r2SCAN+rVV10 gives Y6SnSb2Te3 (C2/m) a V_zz(Sn) of 1.04 ×10²¹ V/m², a quadrupole asymmetry parameter for tin of 0.48, a V_zz(Sb) of 1.64 ×10²¹ V/m², a quadrupole asymmetry parameter for antimony of 0.30, a size of the Sb NMR quadrupolar coupling C_Q of 21.6 MHz and a highest-frequency Sb NQR line of 6.37 MHz.